GeSbTe3 in P21/m ([010]–[100] shear strain: +1.5%) was studied in SCAN+rVV10 (remark: doubtful), where its density of electronic states g(E) within roughly 0.2 eV on either side of the Fermi level equals 0.544 states/eV per atom.